Simulation summary

According to vdW-DF3-opt2, ScB2N3 (P63/m) (in the AlB2N3 lattice) has an orientationally averaged effective hole mass (harmonic average) of 1.755 m_0.

At the v2-sregTM level, I3F (Cmc21) shows an orientationally averaged effective hole mass (harmonic average) of 2.498 m_0.

At the optB88-vdW level, Mo6AgSe8 (R-3) (remark: doubtful: it includes the strain energy of another functional's geometry) shows an E_f of -0.4 eV per atom.

At the HSE06 level, KGe6 (Cmcm) shows an average DOS within approximately ±0.4 eV of the Fermi level of 0.275 states/eV per atom.

At the HSE06+D3(BJ) level, In2Ga4Te3S3 (Cm) (applied [010]–[001] shear of +6.75%) shows a computed energy band gap of 1.8 eV.

According to GGA-PBEsol, RhCo2Ni8 (C2/m) (-2.4% biaxial strain in the (010) plane, other dimensions held) has an average nearest-neighbor distance of 2.380 angstrom, a minimum distance from Ni to its nearest neighbors of 2.360 angstrom and a largest Ni–ligand distance in the first coordination shell of 2.485 angstrom.

At the HSE06 level, La3In3Se2S4 (P1) (in the Y3In3Se2S4 lattice) shows a computed energy band gap of 1.2 eV.

At the r²SCAN level, SrAg2CuF8 (I-4) shows a net spin moment of 0.1 Bohr magnetons per atom.

At the LDA level, Ba2RuAu (R3m) (remark: doubtful: it includes the strain energy of another functional's geometry) shows an E_f of 0.1 eV per atom.

According to LDA, YCu2GeP (I4mm) (remark: doubtful: it includes the strain energy of another functional's geometry) has an E_f of -0.6 eV per atom.

According to GGA-PBEsol, VFeNi2 (P4/mmm) (-0.5% biaxial strain in the (001) plane) (remark: doubtful) has an average DOS within approximately ±0.2 eV of the Fermi level of 0.786 states/eV per atom, an average Fermi velocity of 1.836 10⁵ m/s, a spin polarisation in the vicinity of the Fermi level of -85.32 %, a highest spin moment of any atom of 1.399 μB, a strain energy per atom of 0.680 meV atom⁻¹ and a mean in-plane normal stress in the tension-positive convention of -1.653 GPa.

At the GGA-PBEsol level, Ni9InSn2 (P-6m2) shows a mass density of 8.960 g/cm^3, an average nearest-neighbor distance of 2.450 angstrom, a lattice parameter along the a axis of 2.906 angstrom, a c-axis lattice parameter of 22.31 angstrom and an average distance from the Ni site to its 12 nearest neighbors of 2.688 angstrom.